Simulation summary

According to r²SCAN+rVV10, half-Heusler ScNiBi (F-43m) has a ρ_calc of 8.78 g cm⁻³, an energy relative to the most stable decomposition products of -143 meV/atom and a cohesive energy of the solid of 4.60 eV/atom. According to r2SCAN, cubic KMnMoF₆ (F4̄3m) has a ρ_calc of 3.55 g cm⁻³ and a cohesive energy of the solid of 4.49 eV/atom. According to r2SCAN, Y13Rh4Bi9Te4 (R3) has a ΔE_f of -1.15 eV/atom. At the PBE level, tetragonal Eu₆O₅Br₄ (P4̄m2) shows a net magnetization of 2.66 μ_B/atom. At the r2SCAN level, tetragonal Fe₆NiRh (P4/mmm) shows a largest atom-resolved magnetic moment of 3.14 μB, a saturation magnetic polarisation J_s of 2.28 T, a magnitude of the spin polarization at the Fermi level of 62 % and an E(lowest non-FM order) − E(FM) of 60 meV per magnetic atom. According to HSE06, Mg2ZnSb2 (P3m1) has a calculated band-gap energy of 0.27 eV. At the PBE level, hexagonal LaAuGe (P6₃mc) shows a ΔE_f of -0.89 eV/atom. At the r²SCAN+U level, monoclinic Ca₂UMoO₆ (P2₁/c) shows a largest atom-resolved magnetic moment of 1.71 μB, a saturation magnetic polarisation J_s of 0.35 T and an E(lowest non-FM order) − E(FM) of 3 meV per magnetic atom. At the r2SCAN level, GdAuAs2 (Cmce) (remark: the magnetic order is undecided) shows a largest atom-resolved magnetic moment of 7.02 μB, a saturation magnetic polarisation J_s of 0.00 T, a magnitude of the spin polarization at the Fermi level of 0.0 % and an E(lowest non-FM order) − E(FM) of -3 meV per magnetic atom. At the r²SCAN+rVV10 level, orthorhombic TlBiOF₂ (Pnma) shows a net magnetization of 0.00 μ_B/atom. At the r2SCAN level, orthorhombic SrGdCuTe₃ (Cmcm) shows a net magnetization of 0.00 μ_B/atom. At the r2SCAN level, monoclinic Li₂MnGeO₄ (Pc) shows a ΔE_f of -2.09 eV/atom. At the r2SCAN level, cubic Ba₄Fe₃HfO₁₂ (Im3̄) shows a largest atom-resolved magnetic moment of 3.05 μB, a saturation magnetic polarisation J_s of 0.54 T and an E(lowest non-FM order) − E(FM) of 10.9 meV per magnetic atom. At the r²SCAN+rVV10 level, trigonal BiInTe₃ (P3m1) shows a ρ_calc of 6.45 g cm⁻³, an energy relative to the most stable decomposition products of 30 meV/atom and a cohesive energy of the solid of 2.85 eV/atom. At the r2SCAN level, monoclinic In₂TiTeO₈ (P2) shows a G of 77 GPa and a tensile modulus of 202 GPa. According to PBE, LiMnCrCl6 (R3) has a calculated smallest direct gap of 1.78 eV.